Computed values

rev-vdW-DF2//r2SCAN+rVV10 predicts that the reaction O-SiHCl2* + OH → O-SiCl2* + H2O (hydrogen abstraction by a radical; following O-H* + SiHCl3 → O-SiHCl2* + HCl; the grafted Si is bonded to one O of the surface) on low-cristobalite SiO2(101) carrying 4.9 single (Q³) SiOH groups per 100 Å² (calculated in a cell of 1.63 square nanometers) (remark: not checked against measurements; a higher saddle may lie on the way; depends by tenths of an eV on whether the radical is hydrogen-bonded; depends on whether the radical takes a hydrogen bond; the saddle covers only a later part of the step; the saddle covers only part of the step) has an activation barrier for the reverse reaction, starting from the adsorbed products of 1.14 eV.